compound, case, method, remark, base-10 logarithm of the forward reaction rate constant in s⁻¹ at 200 °C, base-10 logarithm of the forward reaction rate constant in s⁻¹ at 300 °C, base-10 logarithm of the forward reaction rate constant in s⁻¹ at 400 °C, "lg(k_rev/s⁻¹) at 300 °C, site-normalised, unit coverages"
reaction MoO(PhEt)* → Mo(PhEt)* + O* on Mo(111), PhEt: ethylbenzene, harmonic transition-state theory on RPBE//rev-vdW-DF2, -, 7.3, 8.4, 9.1, 5.6
CH3N(CH)CH2CN(CH)CH3(ads) → CH3N(CH)CCH2(ads) + CH3NCH(ads) on mixed-terminated (Al/Co) CoAl(110), -, harmonic transition-state theory on r²SCAN+rVV10//rev-vdW-DF2, the same calculation in rev-vdW-DF2 missed its lab check on barriers; the slab's lower magnetic state isn't used, 8.5, 9.3, 9.8, -2.4